Computed values

phonons at Γ and the response to a field (r2SCAN) gives HgAs2 in #33 (temperature: 900, bands: hse06, carriers: electrons, doping: 19) a relative permittivity εr (static, AMSET input) of 20.6 and an effective polar phonon frequency in energy units of 9 meV.

phonons at Γ and the response to a field (r2SCAN) predicts that ZnGeN2 (zinc germanium nitride) in #122 (temperature: 300, bands: hse06, carriers: holes, doping: 19) has a relative permittivity εr (static, AMSET input) of 10.1 and an effective polar phonon frequency in energy units of 80 meV.

phonons at Γ and the response to a field (r2SCAN+rVV10) gives WMoTe4 in P-6m2 (temperature: 900, bands: hse06, carriers: electrons, doping: 19) a relative permittivity εr (static, AMSET input) of 15.8 and an effective polar phonon frequency in energy units of 29 meV.

phonons at Γ and the response to a field (r2SCAN) predicts that Ba2GeAs2P2 in I212121 (temperature: 600, bands: hse06, carriers: electrons, doping: 19) has a relative permittivity εr (static, AMSET input) of 18.6 and an effective polar phonon frequency in energy units of 16 meV.

phonons at Γ and the response to a field (r2SCAN+rVV10) gives Mg4CdSb10 in I41 (temperature: 600, bands: hse06, carriers: holes, doping: 19) a relative permittivity εr (static, AMSET input) of 18.5 and an effective polar phonon frequency in energy units of 16 meV.

phonons at Γ and the response to a field (r2SCAN+rVV10) predicts that AuAsTe in #15 (temperature: 300, bands: hse06, carriers: holes, doping: 19) has a relative permittivity εr (static, AMSET input) of 32.5 and an effective polar phonon frequency in energy units of 15 meV.

phonons at Γ and the response to a field (r2SCAN) predicts that Na2In2Sb7As in #11 (temperature: 600, bands: hse06, carriers: electrons, doping: 19) has a relative permittivity εr (static, AMSET input) of 17.9 and an effective polar phonon frequency in energy units of 12 meV.

phonons at Γ and the response to a field (r2SCAN+rVV10) gives PbTe (lead telluride) in #194 (temperature: 300, bands: hse06, carriers: holes, doping: 19) a relative permittivity εr (static, AMSET input) of 189.0 and an effective polar phonon frequency in energy units of 15 meV.